Simulation summary

We ran HSE on a (010)-cut slab of zirconium oxide (Zr$_{2}$O) (thickness t ≈ 8 Å) and found that its density of states within about 0.2 eV of the Fermi energy is 0.845 states/eV per atom.

When the (11$\bar{2}$0) surface of rubidium palladium fluoride (RbPdF$_{6}$) in R$\bar{3}$m, rhombohedral (11.6 Å thick film) is calculated with GGA-PBEsol, the density of states within about 0.2 eV of the Fermi energy is 1.521 states/eV per atom.

We ran GGA-PBEsol on the (111) surface of calcium rhodium boride (Ca$_{2}$Rh$_{6}$B) in Fm$\bar{3}$m, cubic (18.7 Å thick film) and found that its density of states within about 0.2 eV of the Fermi energy is 0.766 states/eV per atom.

We ran r²SCAN on the (110) surface of nickel vanadium phosphide (Ni$_{2}$VP$_{3}$) in Pmc2$_{1}$, orthorhombic (9.0 Å thick film) and found that its density of states within about 0.2 eV of the Fermi energy is 0.494 states/eV per atom.

When the (010) surface of WP2 in C2/m (9.4 Å film) is calculated with GGA-PBEsol, the density of states within about 0.2 eV of the Fermi energy is 0.451 states/eV per atom.

We ran WC on the (100) surface of KRh2P2 in I4/mmm (3.9 Å film) and found that its density of states within about 0.2 eV of the Fermi energy is 0.884 states/eV per atom.

When B2 YAl(110) surface (10.1 Å thick film) is calculated with r²SCAN, the density of states within about 0.2 eV of the Fermi energy is 0.533 states/eV per atom.

When the (001) surface of Ti3Nb2 in I4/mmm (7.3 Å film) is calculated with r²SCAN, the density of states within about 0.2 eV of the Fermi energy is 1.986 states/eV per atom.

When Zr4PtAg in P4/mmm is calculated with r²SCAN, the density of states within about 0.2 eV of the Fermi energy is 0.509 states/eV per atom.

When the (11$\bar{2}$0) surface of AuInBi intermetallic in P3m1, trigonal (9.4 Å thick film) is calculated with HSE (remark: doubtful), the density of states within about 0.2 eV of the Fermi energy is 0.320 states/eV per atom.

When the (10$\bar{1}$0) surface of Mg$_{3}$Y$_{3}$CuZn$_{2}$ intermetallic in P$\bar{6}$2m, hexagonal (19.2 Å thick film) is calculated with HSE, the density of states within about 0.2 eV of the Fermi energy is 0.717 states/eV per atom.

When iridium germanide (IrGe$_{2}$) in Fm$\bar{3}$m, cubic is calculated with GGA-PBEsol, the density of states within about 0.2 eV of the Fermi energy is 0.407 states/eV per atom, the mean carrier speed at the Fermi energy is 7.232 10⁵ m/s, the Voigt–Reuss–Hill shear modulus is 25.62 GPa, the aggregate Young's modulus Y (VRH) is 72.90 GPa, the C11 is 186.8 GPa and the C12 is 142.3 GPa.

When the (10-10) surface of ScMoO2 in R-3m (4.4 Å film) is calculated with rMS-RPBEl (remark: doubtful), the density of states within about 0.2 eV of the Fermi energy is 0.267 states/eV per atom.

When the (001) surface of Al5S8 in F-43m (14.7 Å film) is calculated with HSE, the density of states within about 0.2 eV of the Fermi energy is 0.252 states/eV per atom.

We ran r²SCAN on lanthanum copper oxide (La$_{2}$Cu$_{2}$O$_{5}$) in C2/m, monoclinic and found that its density of states within about 0.2 eV of the Fermi energy is 0.260 states/eV per atom.

We ran GGA-PBEsol on the (100) surface of Hf$_{2}$Sn intermetallic in I4/mcm, tetragonal (13.6 Å thick film) (remark: doubtful) and found that its density of states within about 0.2 eV of the Fermi energy is 0.621 states/eV per atom.